Computed values

Formula; Space group; Case; Method; Remark; Result
reconstructed bare m-HfO2 (001), with O swapped for 2 Cl at 2.8 nm⁻²; -; recoil ejection of Cl from the surface, Cl recoil perpendicular to and away from the surface, site 2.26 Å below the outermost atom, 3 Cl–Hf surface bonds, cell area 1.06 nm², 0 K; r2SCAN molecular dynamics; "not checked against measurements; the fragment may still share charge with the slab where its flight was stopped; from the kinematics of one elastic head-on hit from behind, so not a sputtering threshold"; "He ion energy at which the maximum energy transfer equals the threshold recoil energy 20.0 eV; Ne ion energy at which the maximum energy transfer equals the threshold recoil energy 7.91 eV; Ar ion energy at which the maximum energy transfer equals the threshold recoil energy 7.34 eV; Kr ion energy at which the maximum energy transfer equals the threshold recoil energy 8.75 eV; Xe ion energy at which the maximum energy transfer equals the threshold recoil energy 10.9 eV; lowest primary electron energy able to impart the threshold recoil 107 keV"
corundum (Al2O3); -; Cl_O-Zr_Al, charge 0, spin 1, about C1 symmetry, nucleus: O with 3 Al at 1.78 to 1.92 Å and 1 Zr at 2.11 Å, 2.11 Å from the atom with the most spin; HSE06 hybrid DFT; the ground state is unsure; "¹⁷O principal hyperfine coupling constant (smallest in magnitude) -2.60 MHz; principal component of A(¹⁷O) with the second-largest magnitude 3.82 MHz; principal component of A(¹⁷O) with the largest absolute value -4.88 MHz; A_iso^core(¹⁷O) 2.56 MHz"
the reaction (CH3)3CNH2* → CH3C(CH2)(CH3)NH2* + H* on Ru(0001) precovered with 2.0 CH2CHCHCH2 per nm²; -; 1.02 nm² cell; harmonic transition-state theory on optB88-vdW//rev-vdW-DF2; "the same calculation in rev-vdW-DF2 missed its lab check on clean surfaces' barriers; any barrier to entering the layer is left out; may be too fast, as any rise to the separated fragments isn't counted"; log10 of the reactive sticking coefficient at 300 °C, neglecting site blocking by the layer -1.4
monoclinic ZrO2; -; Y_Zr defect, charge 0, spin 1/2, about C1 symmetry, nucleus: Zr with 7 O at 2.05 to 2.25 Å, 2.17 Å from the atom with the most spin; HSE06 hybrid DFT; "a lower, rearranged state exists; the isotropic part lacks core polarization"; axial hyperfine parameter b of ⁹¹Zr (defined by A∥ = a + 2b) 0.59 MHz
O vacancy with 2 N in place of 2 O beside it near the interface of amorphous HfO2 on monolayer WS2; -; 1.1 Å into the a-HfO2 from interface 1; HSE06+D3(BJ); "one site in one model; shallow levels aren't counted; involves a charge at which two N have bonded as N2 or its anion; the defect moves or rebonds away from this site; includes a wider rearrangement of the stack"; "ground-state charge for an electron chemical potential at the VBM of monolayer WS2 6 e; energetically most favourable defect charge with the Fermi level at the CB edge of a single WS2 layer 0.00 e"
c-BN; -; Ni_B defect, charge -1, spin 1, about Cs symmetry, nucleus: Ni with 4 N at 1.81 to 1.82 Å, part of the defect and with the most spin; PBEsol on HSE06 geometries; -; net spin within the atom's Voronoi cell 1.261 electrons
InGaZnO4 in non-crystalline form; -; reaction Zn-O + HCl → Zn-Cl + H-O of one molecule with one Zn-O bond, a single bond of length 2.05 Å selected for low TS energy, target Zn bound to 4 O, departing O bound to 2 Ga plus 2 Zn at 99°, 113° and 126° from the bond; r2SCAN+rVV10; "this method missed its lab check on reaction energies; a learned potential made the glass; other bonds change too; the search is unsure in glasses with a metal; the molecule falls apart with no barrier"; "reaction free energy (25 °C, 1 bar of each gas) 0.19 eV; reaction free energy (400 °C, 1 bar of each gas) 0.78 eV; reaction free energy (900 °C, 1 bar of each gas) 1.54 eV"
Al(111) clean surface; -; "reaction F* + BF2* → BF3 (ligand's removal by a reducing agent's fragment; following BF3 → BF2* + F*; the grafted B is bonded to one Al of the surface), cell cross-section 1.10 nm² parallel to the surface"; r2SCAN+rVV10; not checked against measurements; "E_rxn to fully separated products -0.17 eV; reaction energy with products still adsorbed -0.05 eV"
reaction Co(Me-amd)2* → Co(Me-amd)* + Me-amd* on Co/Si-terminated CoSi(100) precovered with 6.4 Cl per nm²; -; 1.56 nm² cell, Me-amd: N,N'-dimethylacetamidinate; r2SCAN+rVV10//rev-vdW-DF2; "the same calculation in rev-vdW-DF2 missed its lab check on clean surfaces' barriers; the energy of spin polarization is rev-vdW-DF2's; the barrier may be far too high, as the path may not begin at the reactant's lowest pose; no saddle, and the path may rise further; the slab's lower magnetic state isn't used; may be bound too weakly, as this method favours another spin; DFT didn't follow the whole path"; proposed-path barrier height above the adsorbed initial state 0.60 eV
Al3Ir; P63/mmc; self-supporting film (orientation (0001), thickness 1.93 nm), atomic layers: 15, termination: Al on both faces, as-cut spacing to next Al/Ir layer: 1.32 Å; r2SCAN meta-GGA; "this method missed its lab check on elements' work functions; magnetic here, unlike the bulk, perhaps spuriously"; work function 3.87 eV
β-Si3N4(0001) (NH2: 6.0 nm⁻², NH: 6.0 nm⁻²); -; band of the less bonded N-H stretch of hydrogen-bonded NH2 bonded to Hf and Si (one mode per cell) at the reacting site before the step N-HfCl3* + N2H4 → N-HfCl2(NHNH2)* + HCl (earlier: HfCl4 binds at N-H and loses Cl as HCl), cell covering 1.5 square nanometres; DFT (PBEsol); "not checked against measurements; rough, from few k-points"; sum of the two in-plane components of the infrared intensity per cell 33 km/mol
splitting of surface-bound MoBr4 into adsorbed MoBr3 and one bromine adatom on the silicon-terminated (112) face of tetragonal MoSi2 precovered with 8.1 chlorine atoms per square nanometer; -; 1.24 nm² of surface per periodic cell; optB88-vdW//rev-vdW-DF2; "the same calculation in rev-vdW-DF2 missed its lab check on clean surfaces' barriers; the surface itself rearranges; the layer has a lower arrangement that the search missed; the saddle has no imaginary mode on a rigid slab; the layer rearranges into a higher form than its reference, and a lower one may exist; may include a further rebuilding of the surface"; activation energy from the adsorbed reactant 1.48 eV
beta-Ga2O3; C2/m; Ca on Ga's site next to Ge on Ga's site, charge 0, on the Ga site with 6 O at 1.94 to 2.07 Å and the Ga site with 4 O at 1.84 to 1.87 Å; r2SCAN meta-GGA; -; "Bader effective charge of an individual O atom at a distance of 1.0 Å from the defect center -1.32 e; Bader effective charge of an individual O atom at a distance of 2.3 Å from the defect center -1.29 e; Bader effective charge of an individual O atom at a distance of 2.4 Å from the defect center -1.32 e; Bader effective charge of an individual O atom at a distance of 2.5 Å from the defect center -1.32 e; Bader charge of one Ga atom 2.8 Å from the defect center (lower value of the 2 types at that distance) 1.92 e; Ga QTAIM charge (single atom, 2.8 Å from the defect centre, higher-valued of 2 site types there) 2.00 e"
amorphous ZrSiO4; -; reaction Si-O + NH3 → Si-NH2 + H-O of one molecule with one Si-O bond, lowest found in a search over such bonds; r2SCAN+rVV10; "barely checked against measurements; a learned potential made the glass; probably about 0.2 eV too low, to judge by coupled cluster on molecules; the search is unsure in glasses with a metal; a higher saddle may lie on the way"; E_TS (vs. free gas + empty glass) 0.04 eV
GaN (0001) slab carrying 0.75 Cl per top Ga; -; ligand transfer Cl* + Al(CH3)3 → CH3* + AlCl(CH3)2, which hands CH3 to a top Ga atom (originally bonded to 3 N and 2 Cl), simulation cell with a 1.05 nm² cross-section parallel to the surface; rev-vdW-DF2//r2SCAN+rVV10; "r2SCAN+rVV10 missed its lab check on barriers; the polar slab has an unscreened field; the saddle may be that of another motion"; "ΔE‡ relative to the initial state 0.84 eV; E_TS − E_separated reactants 0.43 eV; reverse barrier height referenced to the adsorbed products 1.21 eV; highest overall barrier between any state and a later state, with the desorption step counted 0.84 eV"
pristine (111) facet of bixbyite-phase In2O3; -; "etch step *InBr2 + HBr(g) → *InBr2-Br + H (on 1 Br), where Br is shared with In (HBr splitting its H-Br bond; once the site has reacted with 2 HBr), computational cell spanning 1.78 nm² in the surface plane"; r2SCAN+rVV10; "the reference surface relaxed to a lower form; the site starts with other ligands than the equation's"; "slab HOMO energy vs. vacuum before the reaction step -6.37 eV; E_LUMO (slab, before reaction, vs. vacuum) -4.98 eV; dipole change Δμ per cell along the outward surface normal (TS minus starting surface) -0.13 e Å"